DFT results

r2SCAN gives Ta2Nb [I4/mmm] a CIELAB lightness of 71, a CIELAB red-green coordinate a* of 6, a CIELAB b* of -4 and a CIELAB chroma C* of 7. r2SCAN gives La$_3$In$_2$Ga$_4$ [C2/m] a La 5d electron count per atom (filled states) of 2.0, a mean energy of the filled lanthanum 5d states measured from the Fermi level of -1.70 eV, a La 4f electron count per atom (filled states) of 0.1, a mean energy of the filled lanthanum 4f states measured from the Fermi level of -1.35 eV, an In 5s electron count per atom (filled states) of 1.0 and a mean energy of the filled indium 5s states measured from the Fermi level of -6.04 eV. r2SCAN gives Na2LiMnAs2 [Ibam] a ⟨q$_{Bader}$⟩(Na) of 0.82 e, a ⟨q$_{Bader}$⟩(Li) of 0.86 e, a ⟨q$_{Bader}$⟩(Mn) of 0.77 e and a ⟨q$_{Bader}$⟩(As) of -1.63 e. r2SCAN predicts that YTa$_2$N$_4$ [Cmcm] has an average Bader volume of Y of 12.0 Å3, an average Bader volume of Ta of 10.1 Å3 and an average Bader volume of N of 12.4 Å3. r2SCAN predicts that Y$_2$ZrAs$_3$ [I4/mmm] has an imaginary part of the interband dielectric function at 3 eV of 12 and an imaginary part of the interband dielectric function at 5 eV of 9.1. r2SCAN gives Ag$_2$GaGeS$_4$ [I$\bar{4}$] a silver 4d density of states at the Fermi energy per eV per silver atom of 0.048, a gallium 4s density of states at the Fermi energy per eV per gallium atom of 0.020, a gallium 4p density of states at the Fermi energy per eV per gallium atom of 0.067, a germanium 4s density of states at the Fermi energy per eV per germanium atom of 0.53, a germanium 4p density of states at the Fermi energy per eV per germanium atom of 0.006 and a sulfur 3p density of states at the Fermi energy per eV per sulfur atom of 0.30. r2SCAN predicts that BaYPd$_8$B$_2$ [P6/mmm] has an imaginary part of the interband dielectric function at 0.5 eV of 61, an imaginary part of the interband dielectric function at 0.75 eV of 63, an imaginary part of the interband dielectric function at 1 eV of 36, an imaginary part of the interband dielectric function at 1.25 eV of 26, an imaginary part of the interband dielectric function at 1.5 eV of 20 and an imaginary part of the interband dielectric function at 2 eV of 22. r2SCAN gives BiBSe3O9 [P21/c] a formation energy of -1.22 eV per atom.